Calculated properties

aqueous-phase attack of the OH⁻ ion that cleaves the Si–N bond of Si(NH2)2(OH)-NHSiH3 (a cluster representing silicon nitride), associative attack at 1 molar etchant, with 2 more water molecules included explicitly | r²SCAN-D4/SMD//B3LYP-D4 (remark: this method missed its lab check; ωB97M-V's Si-N barriers are far below those from measured etch rates) | ΔG‡(25 °C, largest rise from reactants or any earlier minimum): 61.4 kJ mol⁻¹ | log10 of the per-bond transition state theory rate in s⁻¹ at 25 °C in 1 M etchant: 2.0
the aqueous cleavage of the Si-Ge bond of SiH2(GeH3)-GeH3 (a cluster model of SiGe) by OH⁻, no further explicit waters, etchant at 1 mol/L, associative path | PBE0-D3(BJ)/SMD//B3LYP-D4 (remark: this method missed its lab check; with so few waters the barrier may be far off; ωB97M-V's barriers for Ge and SiGe are far above those from measured etch rates) | ΔG‡(25 °C, largest rise from reactants or any earlier minimum): 31.4 kJ mol⁻¹ | log10 of the per-bond transition state theory rate in s⁻¹ at 25 °C in 1 M etchant: 7.3
cleavage of the Ge–O bond by aqueous HF2⁻ in the Ge(OGeH3)(OH)2-OGeH3 cluster model of GeO2, associative attack at 1 molar etchant, with 3 more water molecules included explicitly | PBE0-D3(BJ)/SMD//B3LYP-D4 (remark: this method missed its lab check) | ΔG‡(25 °C, largest rise from reactants or any earlier minimum): 36.3 kJ mol⁻¹ | log10 of the per-bond transition state theory rate in s⁻¹ at 25 °C in 1 M etchant: 6.4
aqueous cleavage of the Sn-O bond of Sn(OH)3-OZn(OH)(H2O)2 (a cluster model of an oxide of In, Ga, Zn or Sn, such as IGZO or ITO) by oxalic acid, 3 added explicit waters, c(etchant) = 1 mol/L, via initial addition of the new group to the metal | ωB97M-V/SMD//B3LYP-D4 (remark: this method missed its lab check; the metal has fewer neighbors than in many solids, so may react far more easily than its film; the metal may hold too few waters; ωB97M-V's barriers on metals are below measured ones; forms with a further bridge, which can be much lower, were left out) | ΔG‡(25 °C, largest rise from reactants or any earlier minimum): 82.4 kJ mol⁻¹ | log10 of the per-bond transition state theory rate in s⁻¹ at 25 °C in 1 M etchant: -1.6
Mo-N bond breaking by aqueous HF etchant on surface-oxidized Mo nitride (surface cluster model MoO2(OH)-NHMoO2OH), 3 added explicit waters, c(etchant) = 1 mol/L, via initial addition of the new group to the metal | LC-ωPBE-D3(BJ)/SMD//B3LYP-D4 (remark: this method missed its lab check; the metal has fewer neighbors than in many solids, so may react far more easily than its film; the metal may hold too few waters; ωB97M-V's barriers on metals are below measured ones; forms with a further bridge, which can be much lower, were left out) | ΔG‡(25 °C, largest rise from reactants or any earlier minimum): 23.9 kJ mol⁻¹ | log10 of the per-bond transition state theory rate in s⁻¹ at 25 °C in 1 M etchant: 8.6
aqueous cleavage of the Si-O bond of Si(CH3)(OH)2-OH (a cluster model of a low-k organosilicate) by OH⁻, associative attack at 1 molar etchant, with 3 more water molecules included explicitly | DLPNO-CCSD(T)/CBS//B3LYP-D4 plus ωB97M-V/SMD solvation (remark: this method missed its lab check) | ΔG‡(25 °C, largest rise from reactants or any earlier minimum): 52.3 kJ mol⁻¹ | log10 of the per-bond transition state theory rate in s⁻¹ at 25 °C in 1 M etchant: 3.6
cleavage of the Si–N bond by aqueous F⁻ in the SiF3-NHSi(CH3)3 cluster model of SiCN, 3 additional explicit waters, etchant concentration 1 mol/L, associative mechanism, alternative to the lowest-energy path located | LC-ωPBE-D3(BJ)/SMD//B3LYP-D4 (remark: this method missed its lab check; ωB97M-V's Si-N barriers are far below those from measured etch rates) | ΔG‡(25 °C, largest rise from reactants or any earlier minimum): 58.1 kJ mol⁻¹
oxidation of the Si-Si bond in the silicon cluster model SiH(SiH3)(OH)-SiH3 by aqueous H2O2/HF, 3 explicit H2O added, c(etchant) = 1 mol/L, etchant parts already associated, alternative path other than the lowest, multistep oxidation | PBE0-D3(BJ)/SMD//B3LYP-D4 (remark: this method missed its lab check) | ΔG‡(25 °C, largest rise from reactants or any earlier minimum): 91.9 kJ mol⁻¹
the aqueous oxidation of the Ge-Ge bond of Ge(GeH3)(OH)F-GeH3 (a cluster model of germanium) by peracetic acid, 3 further explicit waters, etchant at 1 mol/L, multistep oxidation | LC-ωPBE-D3(BJ)/SMD//B3LYP-D4 (remark: this method missed its lab check; B3LYP-D4 and ωB97M-V disagree, so the saddle may be misplaced; ωB97M-V's barriers for Ge and SiGe are far above those from measured etch rates) | ΔG‡(25 °C, largest rise from reactants or any earlier minimum): 127.2 kJ mol⁻¹ | log10 of the per-bond transition state theory rate in s⁻¹ at 25 °C in 1 M etchant: -9.5
the aqueous cleavage of the Si-Si bond of SiH(OH)-Si on an edge of a ten-atom cage cut from silicon and capped with H, as on a (100) face (a cluster model of silicon) by water (helped by NH3), 3 further explicit waters, etchant at 1 mol/L, an alternative to the lowest path found, associative path | ωB97M-V/SMD//B3LYP-D4 (remark: this method missed its lab check; the vibrations don't confirm a saddle) | ΔG‡(25 °C, largest rise from reactants or any earlier minimum): 56.0 kJ mol⁻¹
cleavage of the Ta–O bond by aqueous HF2⁻ in the TaO(OH)2-OTaO(OH)2 cluster model of Ta2O5, no additional explicit waters, 1 M etchant, path with the incoming group binding the metal first | r²SCAN-D4/SMD//B3LYP-D4 (remark: this method missed its lab check; rough, as its top isn't a saddle; the metal has fewer neighbors than in many solids, so may react far more easily than its film; the metal may hold too few waters; with so few waters the barrier may be far off; ωB97M-V's barriers on metals are below measured ones; forms with a further bridge, which can be much lower, were left out) | ΔG‡(25 °C, largest rise from reactants or any earlier minimum): 48.4 kJ mol⁻¹ | log10 of the per-bond transition state theory rate in s⁻¹ at 25 °C in 1 M etchant: 4.3
W–O bond cleavage in WO2(OH)-OWO2OH (a cluster model of WO3) by HF in aqueous solution, 3 added explicit waters, c(etchant) = 1 mol/L, via initial addition of the new group to the metal | r²SCAN-D4/SMD//B3LYP-D4 (remark: this method missed its lab check; the metal has fewer neighbors than in many solids, so may react far more easily than its film; the metal may hold too few waters; ωB97M-V's barriers on metals are below measured ones; forms with a further bridge, which can be much lower, were left out) | ΔG‡(25 °C, largest rise from reactants or any earlier minimum): 45.3 kJ mol⁻¹ | log10 of the per-bond transition state theory rate in s⁻¹ at 25 °C in 1 M etchant: 4.9